{"formula": "F-covered monoclinic HfO2(-111), 18.3 F atoms/nm²", "case": "ligand transfer F* + AlCl(CH3)2 → CH3* + AlFCl(CH3), which hands CH3 to a top Hf atom (originally bonded to 5 F and 3 O; already with 1 CH3 in place of as many F), periodic surface cell, 1.31 nm² in area", "xc": "ωB97M-V//r²SCAN+rVV10", "remark": "not checked against measurements; a surface atom is also pulled from its site; the starting surface has a lower form; the surface is metastable, as it has a lower form", "reaction energy with products still adsorbed, relative to the separated reactants [eV]": -0.98}